Calculated properties

Sr4Bi2O9 in P21/c, monoclinic, H in an interstitial position (H_i) by r2SCAN with HSE06 band edges (remark: further charges may be stable) => (+/-) thermodynamic transition level above the valence band edge 1.99 eV, (+/-) thermodynamic transition level below the conduction band edge 0.37 eV
alpha-Sb2Te3, Te vacancy defect (VTe), site 6c at 0 0 0.21 by r2SCAN+rVV10 with HSE06 band edges (remark: further charges may be stable) => (2+/0) thermodynamic transition level above the valence band edge 0.10 eV, (2+/0) thermodynamic transition level below the conduction band edge 0.33 eV
Li7NbO6 in R3, F on O's site, site 9b at 0.05 0.68 0.1 by HSE06 (remark: The perfect crystal gains by a distortion that a defect or a carrier set off in another calculation, so it is probably unstable at 0 K, and these numbers are for the undistorted form) => (+/0) thermodynamic transition level above the valence band edge 4.21 eV, (+/0) thermodynamic transition level below the conduction band edge 1.15 eV
K5AgO2S in P4/mmm, tetragonal, O vacancy defect (VO) by DD-RSH-CAM (remark: further charges may be stable) => (2+/+) thermodynamic transition level above the valence band edge 0.20 eV, (2+/+) thermodynamic transition level below the conduction band edge 4.49 eV, (+/0) thermodynamic transition level above the valence band edge 2.74 eV, (+/0) thermodynamic transition level below the conduction band edge 1.96 eV
Ag2HgSiS4 in Pmn21, orthorhombic, H in an interstitial position (H_i) by HSE06 => (+/-) thermodynamic transition level above the valence band edge 1.52 eV, (+/-) thermodynamic transition level below the conduction band edge 0.14 eV
Cu3NbSe2S2 in Cmm2, orthorhombic, H in an interstitial position (H_i) by HSE06 (remark: further charges may be stable) => (+/-) thermodynamic transition level above the valence band edge 1.36 eV, (+/-) thermodynamic transition level below the conduction band edge 0.95 eV
InGaZnO4 in P2/m, monoclinic, vacancy-Sn pair (VGa–SnGa), an ordered alloy by r2SCAN (remark: the host may rearrange around Sn_Ga–v_Ga(+1)) => (+/2-) thermodynamic transition level above the valence band edge 0.31 eV
CuZn3InS5 in P1, triclinic, substitutional Mg impurity at the In site (MgIn), site 1a at 0.5 0.06 0.8 by r2SCAN with HSE06 band edges => (0/-) thermodynamic transition level above the valence band edge 0.14 eV, (0/-) thermodynamic transition level below the conduction band edge 2.04 eV
SbO2F in Cc, monoclinic, antisite O on the F sublattice (OF) by HSE06 (remark: further charges may be stable) => (0/-) thermodynamic transition level above the valence band edge 1.33 eV, (0/-) thermodynamic transition level below the conduction band edge 1.90 eV
AgC6F5 in Cmcm, orthorhombic, substitutional O impurity at the F site (OF), site 8g at 0.24 0.4 0.25 by r2SCAN+rVV10 with HSE06 band edges => (0/-) thermodynamic transition level above the valence band edge 1.89 eV, (0/-) thermodynamic transition level below the conduction band edge 2.11 eV
4H-SiC, substitutional Zn impurity at the C site (ZnC), site 2b at 1/3 2/3 0.44 by r2SCAN with HSE06 band edges (remark: further charges may be stable) => (+/0) thermodynamic transition level above the valence band edge 1.73 eV, (+/0) thermodynamic transition level below the conduction band edge 1.41 eV, (0/-) thermodynamic transition level above the valence band edge 2.38 eV, (0/-) thermodynamic transition level below the conduction band edge 0.76 eV, (-/2-) thermodynamic transition level above the valence band edge 2.88 eV, (-/2-) thermodynamic transition level below the conduction band edge 0.26 eV
zinc-blende InN, substitutional S impurity at the N site (SN) by r2SCAN with HSE06 band edges (remark: further charges may be stable; Its formation energy is below zero at every Fermi level, so either the crystal takes up this defect in bulk, or a competing phase that would limit it isn't listed) => (+/0) thermodynamic transition level above the valence band edge 0.46 eV, (+/0) thermodynamic transition level below the conduction band edge 0.01 eV
CdZnTe2 in Cm, monoclinic, substitutional Dy impurity at the Cd site (DyCd), site 2a at 0 0 0 by r2SCAN+rVV10 with HSE06 band edges (remark: further charges may be stable; 4f levels left out) => (+/-) thermodynamic transition level above the valence band edge 1.81 eV, (+/-) thermodynamic transition level below the conduction band edge 0.03 eV
Ca3Al2As4 in C2/c, As vacancy, site 8f at 0.15 0.09 0.94 by r2SCAN with HSE06 band edges (remark: further charges may be stable) => (2-/3-) thermodynamic transition level above the valence band edge 1.66 eV, (2-/3-) thermodynamic transition level below the conduction band edge 0.07 eV
bixbyite In2O3, Mg-C pair (MgIn–CO) by PBE0 (remark: C_O–Mg_In(+5) may not be converged; C_O–Mg_In(+3) has rearranged away from the named sites) => (5+/3+) thermodynamic transition level above the valence band edge 2.30 eV
MgCd4Te5 in R3m, rhombohedral, substitutional Cr impurity at the Mg site (CrMg) by r2SCAN+rVV10 with HSE06 band edges => (+/0) thermodynamic transition level above the valence band edge 0.34 eV, (+/0) thermodynamic transition level below the conduction band edge 1.44 eV, (0/-) thermodynamic transition level above the valence band edge 1.33 eV, (0/-) thermodynamic transition level below the conduction band edge 0.45 eV
C2H4K2N2O5 in P21/c, N vacancy, site 4e at 0.26 0.51 0.52 by HSE06 => (+/0) thermodynamic transition level above the valence band edge 1.62 eV, (+/0) thermodynamic transition level below the conduction band edge 2.88 eV, (0/-) thermodynamic transition level above the valence band edge 3.97 eV, (0/-) thermodynamic transition level below the conduction band edge 0.53 eV
PbB4O7 in Pmn21, orthorhombic, native O interstitial (O_i) by r2SCAN with HSE06 band edges => (2+/+) thermodynamic transition level above the valence band edge 0.43 eV, (2+/+) thermodynamic transition level below the conduction band edge 5.20 eV, (+/0) thermodynamic transition level above the valence band edge 0.87 eV, (+/0) thermodynamic transition level below the conduction band edge 4.76 eV, (0/2-) thermodynamic transition level above the valence band edge 3.07 eV, (0/2-) thermodynamic transition level below the conduction band edge 2.56 eV
ZrSiO4 in I41/amd, tetragonal, H in an interstitial position (H_i) by r2SCAN => (+/-) thermodynamic transition level above the valence band edge 3.85 eV
Ca2Ti3O8 in C2/m, monoclinic, Ca vacancy defect (VCa) by r2SCAN with HSE06 band edges (remark: further charges may be stable) => (4+/3+) thermodynamic transition level above the valence band edge 0.65 eV, (4+/3+) thermodynamic transition level below the conduction band edge 3.77 eV, (3+/2-) thermodynamic transition level above the valence band edge 1.37 eV, (3+/2-) thermodynamic transition level below the conduction band edge 3.04 eV
CaMgGe in Pnma, Li on Mg's site by HSE06 => (0/-) thermodynamic transition level above the valence band edge 0.00 eV, (0/-) thermodynamic transition level below the conduction band edge 0.29 eV
Mg6TiO8 in Fm-3m, cubic, substitutional N impurity at the O site (NO), site 24e at 0.23 0 0 by HSE06 => (3+/+) thermodynamic transition level above the valence band edge 0.26 eV, (3+/+) thermodynamic transition level below the conduction band edge 5.20 eV, (+/0) thermodynamic transition level above the valence band edge 1.22 eV, (+/0) thermodynamic transition level below the conduction band edge 4.25 eV, (0/-) thermodynamic transition level above the valence band edge 2.12 eV, (0/-) thermodynamic transition level below the conduction band edge 3.35 eV
alpha-Mg3Bi2 in P-3m1, trigonal, substitutional Li impurity at the Mg site (LiMg), site 1a at 0 0 0 by DD-RSH-CAM => (0/-) thermodynamic transition level above the valence band edge 0.00 eV, (0/-) thermodynamic transition level below the conduction band edge 0.18 eV
BaTeO3 in P21/m, monoclinic, native Ba interstitial (Ba_i) by HSE06 (remark: further charges may be stable) => (2+/+) thermodynamic transition level above the valence band edge 3.22 eV, (2+/+) thermodynamic transition level below the conduction band edge 0.67 eV